Simulation summary

Crystal, Space group, Case, Method, Remark, Result
amorphous In-Zn oxide (In:Zn = 1:3), -, "O atom (bonded to 4 Zn; 3.97 Å from the defect) at interstitial H (charge -1; as a hydroxyl; nearest metals Zn at 2.4 Å, Zn at 2.7 Å, Zn at 2.7 Å, In at 2.8 Å and In at 2.9 Å)", r2SCAN, "such values missed their lab check; a learned potential made the glass; it may ionize in a larger cell; metals trap two of the electrons, and in HSE06 such forms are almost never as stable as charge +1; includes a lasting rearrangement of the glass", ¹⁷O C_Q -1.53 MHz; η (EFG) 0.27
monoclinic HfO₂, #14, "W substituting for Hf neighboring the H interstitial, charge 0, spin 1/2, about C1 symmetry, nucleus: O with 1 W at 2.01 Å, 2 Hf at 2.05 to 2.14 Å and 1 H at 2.18 Å, 2.01 Å from the atom with the most spin", r²SCAN on HSE06 geometries, in a test radical the isotropic part was over 25% off the all-electron value, ¹⁷O isotropic hyperfine coupling constant -2.52 MHz; uniaxial hyperfine constant b of the oxygen-17 nucleus (A∥ = a + 2b) -6.97 MHz
amorphous In-Ga-Zn oxide (In:Ga:Zn = 1:2:1), -, "O atom (bonded to 2 In, 1 Ga and 1 Zn at 1.89 to 2.32 Å), defect-free, quenched sample 7", LAK on r²SCAN geometries, such values missed their lab check; a learned potential made the glass, ¹⁷O C_Q 2.76 MHz
hexagonal Hf, #194, substitutional Ta atom, PBEsol on r²SCAN geometries, not checked against measurements, "dissolution energy of Ta, referenced to bulk Ta 0.61 eV"